formula, space group, functional, result
CeCo12B6, "R-3m, #166", r2SCAN meta-GGA, V_zz(B) 0.66 ×10²¹ V/m²; EFG asymmetry parameter η at the B site 0.73; modulus of the boron nuclear quadrupole coupling e²Qq/h 0.650 MHz; highest B NQR frequency 0.352 MHz
KAu(N3)4, "C2/c, #15", r2SCAN meta-GGA, V_zz(K) 0.74 ×10²¹ V/m²; EFG asymmetry parameter η at the K site 0.77; modulus of the potassium nuclear quadrupole coupling e²Qq/h 1.07 MHz; highest K NQR frequency 0.588 MHz
C12H16N2OS, "P-1, #2", r2SCAN+rVV10, V_zz(O) -15.3 ×10²¹ V/m²; EFG asymmetry parameter η at the O site 0.04; modulus of the oxygen nuclear quadrupole coupling e²Qq/h 9.49 MHz; highest O NQR frequency 2.84 MHz; V_zz(S) 20.2 ×10²¹ V/m²; EFG asymmetry parameter η at the S site 0.76
RbNaCd2Sb2, "P-3m1, #164", r2SCAN+rVV10, V_zz(Rb) -0.64 ×10²¹ V/m²; EFG asymmetry parameter η at the Rb site 0.00; modulus of the rubidium nuclear quadrupole coupling e²Qq/h 2.07 MHz; highest Rb NQR frequency 1.04 MHz; V_zz(Na) 0.122 ×10²¹ V/m²; EFG asymmetry parameter η at the Na site 0.00